We ran optB88-vdW on Sc3CoRh2Pt6 (C2/m) (remark: doubtful: it includes the strain energy of another functional's geometry) and found that its enthalpy of formation is -0.89 eV atom⁻¹.

When Pb substituting for Ga (next to 1 In, 2 S and 1 Se) in a sheet of In3Ga3SSe5 (1 in 9) is calculated with r²SCAN+rVV10, the vacuum work function is 5.09 eV.

When the (100) surface of In4GeS3 (I4/mmm) (13.9 Å film) is calculated with r²SCAN, the mean distance to the closest neighbouring atom is 2.759 angstrom, the film thickness (nucleus to nucleus) is 11.42 angstrom and the minimum nearest-neighbour distance is 2.662 angstrom.

When monoclinic Rb2ZrCl2I4 (C2/m, #12) is calculated with PBEsol, the cell volume per atom is 36.7 Å^3/atom.

We ran r²SCAN-L on monoclinic ordered Sn0.5Ge0.5Pb3Se4 (Cm, #8) (remark: doubtful: it includes the strain energy of another functional's geometry) and found that its ΔH_mix relative to Pb3GeSe4 (C2/m) and SnPb3Se4 (C2/m) is 0.469 meV/atom.

We ran r²SCAN on a neutral vacant Pd site (Va_Pd) in orthorhombic Sr2Pd4Zn5 (Fmmm, #69) (33-atom cell, μi = μi(pure element)) and found that its formation enthalpy is 1.69 eV.

We ran PBEsol on a Cu-for-Ni substitution (Cu_Ni) (site 2 of 3) in orthorhombic Y2Ni4ZnGe3 (C222, #21) (1 of 12 replaced) and found that its ΔE_sub is 0.43 eV.

When the monoclinic La2PdNiCu (010) surface (P21/m, #11) (t_film = 6.2 Å) is calculated with r²SCAN, the mean distance to the closest neighbouring atom is 2.646 angstrom, the film thickness (nucleus to nucleus) is 4.104 angstrom and the minimum nearest-neighbour distance is 2.430 angstrom.

When the hexagonal HfZr2 (10-11) surface (P6/mmm, #191) (t_film = 10.0 Å) is calculated with HSE06, the density of states within about 0.2 eV of the Fermi energy is 0.997 states/eV per atom.

When the (001) surface of Mo (Pm-3n) (3.1 Å film) is calculated with HSE06, the density of states within about 0.2 eV of the Fermi energy is 0.686 states/eV per atom.

When a neutral vacant As site (Va_As) (site 4 of 5) in monoclinic Al2B4PAs5 (Cm, #8) (36-atom cell, μi = μi(pure element)) is calculated with HSE06 (remark: doubtful: it includes the strain energy of another functional's geometry), the formation enthalpy is 2.93 eV.

When Zr2BN (Cmcm) is calculated with HSE12s, the density of states within about 0.2 eV of the Fermi energy is 0.255 states/eV per atom.

When InGaTe5 (Cmc21) is calculated with PET-OMAD-S+D3(BJ) (machine-learned potential), the cell volume per atom is 29.5 Å^3/atom.

We ran rVV10 on a Fe-for-Ta substitution (Fe_Ta) in trigonal TaPtS2Se2 (P3m1, #156) (1 of 4 replaced) and found that its ΔE_sub is 1.53 eV.

When a 2D slab of ZrBrCl is calculated with r²SCAN, the ionisation energy is 4.65 eV.

We ran PBEsol on a Pt-for-Ru substitution (Pt_Ru) in tetragonal BaLaRu2Ge2 (P4mm, #99) (1 of 8 replaced) and found that its density of states within about 0.4 eV of the Fermi energy is 0.652 states/eV per atom.